DFT results

Compound  Space group  Method  Result
CaPd₅Y₄  P4/mmm  r2SCAN meta-GGA  width of the energy range where the principal components of Re ε differ in sign 0.00 eV; average interband ε₂ between 800 and 2500 nm 14
CdGaPS  R3m  r2SCAN meta-GGA  bulk-to-shear modulus ratio 2.11; vl 5.11 km s⁻¹; vt 2.75 km s⁻¹; vm 3.08 km s⁻¹; TD 324 K; glass limit of κ_lat 0.74 W/mK
Au₂Ba₃Pd₃  Cmcm  r2SCAN meta-GGA  DOS(EF) (with SOC) 0.44 per eV per atom
F₇OV₃  C222₁  HSE06 hybrid DFT  calculated energy band gap 2.70 eV
CoSe₄Ti  P2/m  r²SCAN+rVV10  Co 3d PDOS per atom integrated over occupied states 7.7; centroid of the occupied Co 3d PDOS (EF = 0) -1.80 eV; Ti 3d PDOS per atom integrated over occupied states 2.7; centroid of the occupied Ti 3d PDOS (EF = 0) -2.73 eV; Se 4p PDOS per atom integrated over occupied states 4.4; centroid of the occupied Se 4p PDOS (EF = 0) -3.02 eV
Ca₂CuNPt  P4/mmm  r2SCAN meta-GGA  imaginary part of the dielectric constant due to interband transitions at 3 eV 11; imaginary part of the dielectric constant due to interband transitions at 5 eV 3.1
Fe₂Ni  P3̄m1  r2SCAN meta-GGA  plasma energy 7.01 eV; root mean square (RMS) electron velocity on the Fermi surface 4.63 ×10⁵ m/s; ρλ 6.64 ×10⁻¹⁶ Ω m²; ωp,min 6.83 eV; largest intraband plasma frequency 7.37 eV; resistivity–mean free path product along the best axis 5.66 ×10⁻¹⁶ Ω m²
In6IrSe2S  P1  r²SCAN+rVV10  formation enthalpy -0.38 eV per atom
C₃Ca₃Se  P6̄m2  r²SCAN shifted to the HSE06 gap  zero-frequency electronic refractive index 2.33; ε_inf 5.43; RI at 589 nm 2.55; long-wavelength birefringence 0.549; birefringence Δn at 589 nm 0.856; direct absorption onset at α = 1 μm⁻¹ 2.77 eV
CdMgO₆Ti₂  R3  r2SCAN meta-GGA  volume 11.0 Å³/atom
CoNbTi₂  P4/mmm  r2SCAN meta-GGA  G-modulus 49.4 GPa; Young's modulus E 134 GPa; transverse contraction ratio 0.35; theoretical density 6.63 g/cc; bulk modulus of elasticity 147 GPa; universal elastic anisotropy (AU) 2.3
Al₄Y₅  C2/m  r2SCAN meta-GGA  volume 26.2 Å³/atom